DFT results

Sc2TeSe (P-6m2)
functional: PBEsol
electrical resistivity at 300 K: 45.9 uOhm cm

NbWPd2 (Pmmm)
functional: HSE06
remark: doubtful
average electron speed at the Fermi level: 5.968 10⁵ m/s

ZnIn2SiN4 (I-42m), constrained to the ZnIn2GeN4 lattice
functional: MACE-MPA-0+D3(BJ) (machine-learned potential)
lowest ω_opt(Γ) (< 0 if imaginary): 129.5 cm^-1

Ga2NP (R3m), -3% biaxial strain parallel to (0001)
functional: HISS
volume: 14.6 Å3/atom

Na4Ca4AsP3 (P-43m)
functional: PBEsol
relative permittivity εr (electronic contribution, averaged over directions): 6.194
n∞ (orientational average): 2.489
linear birefringence (e-ray index minus o-ray index): 0.000

As2Sb2SeSTe4 (P2/m)
functional: HSE06+D3(BJ)
bulk elastic modulus: 46 GPa

Ga3AsBi2 (I-4m2)
functional: PBEsol
remark: metallic, and in good metals electrons carry most of the heat; the lattice part leaves out scattering by electrons, so may be too high
lowest ω_opt(Γ) (< 0 if imaginary): 31.03 cm^-1
directionally averaged lattice thermal conductivity κL at 300 K: 6.789 W/mK
lattice contribution to the thermal conductivity normal to the c axis at 300 K: 7.574 W/mK
κph ∥ c at 300 K: 5.218 W/mK
Tr(κL)/3 at 300 K with zero isotopic mass variance: 6.830 W/mK

LaIr2P2 (I4/mmm), under an applied pressure of 6 GPa
functional: HSE06
volume: 17.1 Å3/atom